First-principles data

Formula & Symmetry & Theory & Highest phonon energy [meV] \\
\hline
PtSbSe & P213 & DFT-r2SCAN & 24 \\
Zr5Sb3As & P63/mcm, No. 193 & PBEsol + SOC & 34 \\
Ca2ZrIr3 & P63/mmc, No. 194 & PBEsol + SOC & 32 \\
W3Mo & P4/mmm & PBEsol + SOC & 33 \\
Mg2PdIn & P4/mmm, No. 123 & DFT-r2SCAN & 35 \\
HoRh & Pm-3m, No. 221 & DFT-r2SCAN & 20 \\
tetragonal hafnium(II) hydride & - & PBEsol + SOC & 170 \\
ScZrN & P-6m2, No. 187 & DFT-r2SCAN & 69 \\
Sr3Ca2Al9 & R-3m, No. 166 & DFT-r2SCAN & 42 \\
α-yttrium dicarbide & - & DFT-r2SCAN & 210 \\
vanadium hemicarbide & P-3m1, No. 164 & DFT-r2SCAN & 91 \\
D024 ZrPd3 & - & DFT-r2SCAN & 26 \\
SrIrP & P213, No. 198 & DFT-r2SCAN & 52 \\
C49-titanium disilicide & - & DFT-r2SCAN & 59 \\
TiW3 & Immm, No. 71 & PBEsol + SOC & 37 \\
BaZnGe & P63/mmc, No. 194 & DFT-r2SCAN & 25 \\